DFT results

Compound; Symmetry; System; Theory; Remark; Surface formation energy [J m⁻²]; measured
Pd3Se; Cmcm; (1 1 1) surface; r2SCAN meta-GGA; -; 0.87; -
Fe6Mn2Ta; I41/amd; (1 1 0) surface; r2SCAN meta-GGA; -; 2.49; -
Be3Mn12Nb8Zn; P2/m; (2 0 1) surface, no spin; DFT (PBEsol); -; 3.22; -
NiAs-type vanadium monotelluride; -; (21-30) surface; r²SCAN+rVV10; -; 1.31; -
I2Na5P; R-3m; (10-14) surface; r2SCAN meta-GGA; -; 0.17; -
B5CSi; C2/m; (1 1 1) surface; r2SCAN meta-GGA; -; 2.73; -
Cr4FeLiS8; F-43m; (3 1 1) surface; r2SCAN meta-GGA; -; 0.78; -
Fe2P-type GePt2; -; (11-21) surface; r2SCAN meta-GGA; -; 1.22; -
MgN2O4Sc2W; P1; (1 1 1) surface; r2SCAN meta-GGA; may be polar; 1.51; -
AlB12La4Mn3Si4; C222; (1 3 0) surface; r2SCAN meta-GGA; -; 1.42; -
calcium carbonate; P63/mmc; (10-11) surface; r2SCAN meta-GGA; -; 0.47; CaCO3 (calcite, R-3c): surface energy = 0.23 J/m² ((10-11) face)
KNa2Sb; Pmmn; (111) surface; r2SCAN meta-GGA; perhaps lowered by a distortion; 0.31; -
CrFe2LuO6; R3; (01-12) surface; r2SCAN meta-GGA; -; 1.33; -
Na3Nb4O24Sr5V4; C2; (1 1 0) surface; r2SCAN meta-GGA; -; 1.09; -
D1a Ni4W; -; (2 3 1) surface, no spin; r2SCAN meta-GGA; -; 2.86; -
wurtzite cadmium oxide; -; (21-30) surface; r2SCAN meta-GGA; -; 0.95; CdO (Fm-3m): mean surface energy = 0.5 J/m² (rough surface enthalpy from heat of dissolution of powder, heat of solution calorimetry)
CuAl2-type dichromium boride; -; (1 1 2) surface, no spin; r2SCAN meta-GGA; -; 3.79; -
Re3HSe4; C2/m; (100) surface; r²SCAN+rVV10; -; 0.46; -
Al2GeSn2Te8Zn7; P-4m2; (2 0 1) surface; r²SCAN+rVV10; may be polar; 0.58; -
Mn2Nb; Fd-3m; (2 1 1) surface; r²SCAN+rVV10; -; 2.67; -
Al4MnNi3; R-3m; (10-11) surface; r2SCAN meta-GGA; -; 1.66; -
Hg2PoTe; Pbam; (1 0 0) surface; r²SCAN+rVV10; -; 0.22; -
CsMoO3F; P-421m; (100) surface; r²SCAN+rVV10; may be polar; 1.00; -
Cr5S8; C2/m; (1 1 -1) surface; r2SCAN meta-GGA; -; 0.54; -